Simulation summary

Calculations on SrGd2Al2O7 (I4/mmm) with r²SCAN yield a number of electrons in occupied 5d states per Gd atom of 1.2, a gadolinium 5d band centre (filled states only, valence band top at zero) of -2.46 eV, a number of electrons in occupied 4f states per Gd atom of 7.1, a gadolinium 4f band centre (filled states only, valence band top at zero) of -2.51 eV, a number of electrons in occupied 3p states per Al atom of 0.7 and an aluminum 3p band centre (filled states only, valence band top at zero) of -3.82 eV.
Calculations on Ga4Fe4La3 (I-43m, No. 217) with r²SCAN yield a number of electrons in occupied 4s states per Ga atom of 1.3, a mean energy of the filled gallium 4s states measured from the Fermi level of -6.36 eV, a number of electrons in occupied 4p states per Ga atom of 2.4 and a mean energy of the filled gallium 4p states measured from the Fermi level of -1.98 eV.